With r2SCAN+rVV10, we obtain for a (110)-oriented CdMg2N2 surface in I4/mmm (slab thickness = 8.8 Å) an E_vac − E_CBM of 3.60 eV.